First-principles data

At the r²SCAN ΔSCF on r²SCAN+rVV10 geometries level, an F atom (bonded to Hf of the surface) of reacted MoF6 (split into F5Mo (on Hf and O) and F (on Hf)) on bare monoclinic HfO2(-111) (coverage 0.76 per nm²) (remark: its lab check passed, but had no case like this; other products may be lower) shows a F 1s BE (vs. E<sub>vac</sub> of the adsorbate-free surface, one-point calibration to experiment) of 689.09 eV.
According to r²SCAN ΔSCF on r²SCAN+rVV10 geometries, an F atom (in CF2; bonded to C; one of 2 alike) of reacted CF2 (inserted into a surface Si-O bond) on surface of dried amorphous SiO<sub>2</sub>, with exposed Si atoms under strain and 1.4 free OH per square nanometre (adsorbed at an areal density of 0.69/nm²) (remark: its lab check passed, but had no case like this; one small patch, and a learned potential made the glass; the surface is metastable, as it has a lower form; other products may be lower) has a F 1s BE (vs. E<sub>vac</sub> of the adsorbate-free surface, one-point calibration to experiment) of 692.81 eV.
According to r²SCAN ΔSCF on r²SCAN+rVV10 geometries, an F atom (in F4HMoO; bonded to Mo) of the adsorbed product of the step O-MoF5* + H2O → O-MoF4(OH)* + HF (earlier: MoF6 binds at O-H and loses F as HF) on hydroxylated α-Al2O3(0001), with 15.3 bridging OH per nm² (coverage 0.73 per nm²) (remark: its lab check passed, but had no case like this; the product may have lower forms; less sure, as electrons probably drifted into a level that the hole pulls down) has a F 1s BE (vs. E<sub>vac</sub> of the adsorbate-free surface, one-point calibration to experiment) of 688.77 eV.